Within DFT (r2SCAN), a neutral N vacancy defect (site 1 of 3) in hafnium titanium nitride Hf5TiN5 (space group C2/m) (33-atom simulation cell) is found to have an average outward relaxation of the first-neighbor shell around the defect of 0.044 angstrom and a greatest distance moved by any host atom of 0.069 angstrom.

A neutral Mg vacancy defect in magnesium lanthanum silicide MgLaSi2 (space group I41/amd) (32-atom simulation cell) was studied in DFT (r2SCAN), where its average outward relaxation of the first-neighbor shell around the defect equals -0.024 angstrom and its greatest distance moved by any host atom equals 0.052 angstrom.

Within DFT (r2SCAN), a neutral Ba vacancy (3-fold site) in Ba9In4 (space group P-1) (26-atom cell) is found to have an average outward relaxation of the first-neighbor shell around the defect of 0.222 angstrom and a greatest distance moved by any host atom of 0.887 angstrom.

A neutral Sn vacancy defect in In-Ga-Sn compound In6GaSn2 (space group C2/m) (27-atom simulation cell) was studied in DFT (r2SCAN), where its average outward relaxation of the first-neighbor shell around the defect equals -0.169 angstrom and its greatest distance moved by any host atom equals 0.474 angstrom.

A neutral As-on-In antisite (site 3 of 5) in In5AlN5As (space group P3m1) (36-atom cell) was studied in DFT (r2SCAN), where its average outward relaxation of the first-neighbor shell around the defect equals -0.022 angstrom and its greatest distance moved by any host atom equals 0.095 angstrom.

A neutral S vacancy in Cs2Al2P2S (space group C2/m) (35-atom cell) was studied in hybrid DFT (HSE06), where its average outward relaxation of the first-neighbor shell around the defect equals -0.197 angstrom and its greatest distance moved by any host atom equals 0.197 angstrom.

A neutral S vacancy (next to 3 Cd and 1 Hg) in CdHg2ZnS4 (space group R3m) (32-atom cell) was studied in DFT (r2SCAN), where its average outward relaxation of the first-neighbor shell around the defect equals -0.267 angstrom and its greatest distance moved by any host atom equals 1.475 angstrom.

A neutral Pt-on-In antisite defect (site 2 of 2) in Ti-Pt-In compound Ti12PtIn3 (space group P4/mmm) (32-atom simulation cell) was studied in DFT (r2SCAN), where its average outward relaxation of the first-neighbor shell around the defect equals -0.052 angstrom and its greatest distance moved by any host atom equals 0.103 angstrom.

Within r2SCAN+rVV10, a neutral S-on-W antisite defect (site 2 of 2) in Ta2W2S3Se5 (space group P3m1) (36-atom simulation cell) is found to have an average outward relaxation of the first-neighbor shell around the defect of 0.093 angstrom and a greatest distance moved by any host atom of 0.171 angstrom.

A neutral Sn vacancy in MgLaSn (space group I4/mmm) (30-atom cell) was studied in DFT (r2SCAN), where its average outward relaxation of the first-neighbor shell around the defect equals 0.035 angstrom and its greatest distance moved by any host atom equals 0.044 angstrom.

A neutral Se vacancy defect (4-fold site) in cobalt palladium selenide Co4PdSe8 (space group I-4m2) (26-atom simulation cell) was studied in DFT (r2SCAN), where its average outward relaxation of the first-neighbor shell around the defect equals 0.087 angstrom and its greatest distance moved by any host atom equals 0.147 angstrom.

Within DFT (r2SCAN), a neutral Zn-on-La antisite defect (14-fold site) in Mg-La-Zn compound Mg3La4Zn (space group P4/mmm) (32-atom simulation cell) is found to have an average outward relaxation of the first-neighbor shell around the defect of -0.217 angstrom and a greatest distance moved by any host atom of 0.461 angstrom.

Within DFT (r2SCAN), a neutral In vacancy defect in Ag-In-Ga compound AgIn2Ga9 (space group P4/mmm) (24-atom simulation cell) is found to have an average outward relaxation of the first-neighbor shell around the defect of -0.166 angstrom and a greatest distance moved by any host atom of 0.548 angstrom.

A neutral Al vacancy defect (site 4 of 4) in Ti-Al compound TiAl7 (space group C2/m) (32-atom simulation cell) was studied in DFT (PBEsol), where its average outward relaxation of the first-neighbor shell around the defect equals 0.000 angstrom and its greatest distance moved by any host atom equals 0.071 angstrom.

A neutral N vacancy in Hf2CN (space group R3m) (28-atom cell) was studied in DFT (r2SCAN), where its average outward relaxation of the first-neighbor shell around the defect equals 0.024 angstrom and its greatest distance moved by any host atom equals 0.067 angstrom.

A neutral Si vacancy defect (3-fold site) in lanthanum platinum silicide LaPtSi2 (space group Cmcm) (32-atom simulation cell) was studied in DFT (r2SCAN), where its average outward relaxation of the first-neighbor shell around the defect equals 0.131 angstrom and its greatest distance moved by any host atom equals 0.159 angstrom.

Within rVV10, a neutral S vacancy (site 5 of 6) in WVS3Te (space group P3m1) (36-atom cell) is found to have an average outward relaxation of the first-neighbor shell around the defect of 0.325 angstrom and a greatest distance moved by any host atom of 1.657 angstrom.

A neutral Te vacancy defect (site 1 of 2) in Sc4SbTe3 (space group I4/mmm) (32-atom simulation cell) was studied in DFT (PBEsol), where its average outward relaxation of the first-neighbor shell around the defect equals -0.017 angstrom and its greatest distance moved by any host atom equals 0.023 angstrom.

A neutral Mg-on-Au antisite (site 3 of 5) in MgMnAu14 (space group P4/mmm) (32-atom cell) was studied in DFT (r2SCAN), where its average outward relaxation of the first-neighbor shell around the defect equals -0.022 angstrom and its greatest distance moved by any host atom equals 0.032 angstrom.

Within DFT (r2SCAN), a neutral Al-on-As antisite in Al3AsSb2 (space group P63mc) (48-atom cell) is found to have an average outward relaxation of the first-neighbor shell around the defect of 0.073 angstrom and a greatest distance moved by any host atom of 0.105 angstrom.

Within DFT (r2SCAN), a neutral Ge vacancy defect in Zr3Ti3Ge2P (space group P-62m) (27-atom simulation cell) is found to have an average outward relaxation of the first-neighbor shell around the defect of 0.007 angstrom and a greatest distance moved by any host atom of 0.032 angstrom.

Within DFT (r2SCAN), a neutral Ge-on-Br antisite defect (5-fold site) in Ba4GeBr4 (space group C2/m) (27-atom simulation cell) is found to have an average outward relaxation of the first-neighbor shell around the defect of -0.094 angstrom and a greatest distance moved by any host atom of 0.162 angstrom.

Within DFT (r2SCAN), a neutral O vacancy (site 5 of 8) in HfNbTi2O8 (space group Pmm2) (24-atom cell) is found to have an average outward relaxation of the first-neighbor shell around the defect of 0.010 angstrom and a greatest distance moved by any host atom of 0.094 angstrom.

A neutral Ba vacancy defect in NaBa4CuC2O10 (space group I-42m) (36-atom simulation cell) was studied in hybrid DFT (HSE06), where its average outward relaxation of the first-neighbor shell around the defect equals 0.235 angstrom and its greatest distance moved by any host atom equals 0.442 angstrom.

Within DFT (r2SCAN), a neutral Mg vacancy (site 1 of 2) in Mg4ZrNb3N8 (space group R-3m) (32-atom cell) is found to have an average outward relaxation of the first-neighbor shell around the defect of 0.078 angstrom and a greatest distance moved by any host atom of 0.091 angstrom.

Within DFT (r2SCAN), a neutral Mg-on-La antisite defect in Ca-Mg-La compound CaMg6La (space group P-6m2) (48-atom simulation cell) is found to have an average outward relaxation of the first-neighbor shell around the defect of -0.156 angstrom and a greatest distance moved by any host atom of 0.563 angstrom.

Within DFT (r2SCAN), a neutral Y vacancy in YHfGe (space group P4/nmm) (24-atom cell) is found to have an average outward relaxation of the first-neighbor shell around the defect of 0.099 angstrom and a greatest distance moved by any host atom of 0.194 angstrom.

Within DFT (r2SCAN), a neutral Co-on-Nb antisite defect (next to 3 Co, 9 Cu, 1 Nb and 3 Ta) in Ta-Nb-Co-Cu compound TaNbCo2Cu2 (space group Cm) (36-atom simulation cell) is found to have an average outward relaxation of the first-neighbor shell around the defect of -0.054 angstrom and a greatest distance moved by any host atom of 0.329 angstrom.

A neutral Ta vacancy (4-fold site) in Ta4IrC2 (space group Cmcm) (42-atom cell) was studied in DFT (r2SCAN), where its average outward relaxation of the first-neighbor shell around the defect equals 0.096 angstrom and its greatest distance moved by any host atom equals 0.121 angstrom.

A neutral Ag vacancy defect (site 5 of 7) in Ag-In compound Ag13In3 (space group Amm2) (32-atom simulation cell) was studied in DFT (r2SCAN), where its average outward relaxation of the first-neighbor shell around the defect equals -0.044 angstrom and its greatest distance moved by any host atom equals 0.156 angstrom.

Within r2SCAN+rVV10, a neutral Pb vacancy defect (next to 1 S, 4 Se and 1 Te) in Pb4S2SeTe (space group Pm) (32-atom simulation cell) is found to have an average outward relaxation of the first-neighbor shell around the defect of 0.018 angstrom and a greatest distance moved by any host atom of 0.234 angstrom.

A neutral Fe-on-Ti antisite defect in titanium iron rhodium boride Ti2FeRh5B2 (space group P4/mbm) (40-atom simulation cell) was studied in DFT (r2SCAN), where its average outward relaxation of the first-neighbor shell around the defect equals 0.002 angstrom and its greatest distance moved by any host atom equals 0.053 angstrom.